{"compound": "sinoite (disilicon dinitride oxide)", "system": "+1.6% biaxial strain in the (100) plane", "method": "WC", "calculated Eg^dir [eV]": 5.016}